| formula | space group | system | method | calculated VBM–CBM gap [eV] | experiment |
|---|---|---|---|---|---|
| Fe2Co2Ni | R3m, rhombohedral | uniaxial ε_[11-20] = +1.5%, ε_⊥ = 0 | DFT-LDA | 0.00 | - |
| InCl | Cmcm, orthorhombic | - | r2SCAN+rVV10 | 1.12 | - |
| Sr2CP2Cl2 | C2/m, monoclinic | - | PBE0@PBE | 2.94 | - |
| FeCo3 | P4/mmm, tetragonal | - | WC | 0.00 | - |
| ordered GaP0.25Sb0.5As0.25 | Pm, monoclinic | - | HSE06 hybrid DFT | 0.80 | - |
| ordered Sn0.125Ge0.125Si0.75 | R3m, rhombohedral | at 2 gigapascals | GW (G0W0@PBE) | 0.55 | - |
| BaSrRu2O6 | P4/mmm | - | RPBE | 0.00 | - |
| WVO4 | Pc, monoclinic | lattice fixed to that of TiVO4 | DFT (PBEsol) | 0.00 | - |
| YHfNO2 | Pmma, orthorhombic | - | DFT (PBEsol) | 0.86 | - |
| AlP | P63mc, hexagonal | lattice fixed to that of AlAs | DFT-LDA | 1.86 | unstrained AlP (zincblende, F-43m): band gap = 2.43 eV (300 K, indirect) |
| ordered Hf0.5Zr0.5O2 | P21/m, monoclinic | (001) in-plane biaxial strain of -2% | HSE06@PBE | 6.17 | - |
| FeCO3 | R-3c, rhombohedral | lattice fixed to that of CoCO3 | DFT-LDA | 0.00 | - |